Simulation summary

Q: What does TASK give for an O vacancy near the interface of amorphous HfO2 on amorphous In2O3 (6.5 Å into the amorphous In2O3 from interface 1) (remark: one site in one model; one charge is only metastable; the glass itself may hold the carrier; a lower structure may be missing; the same calculation in HSE06 missed its lab check)?
A: The (+2/+1) charge transition level above the VBM of amorphous In2O3 is 2.17 eV.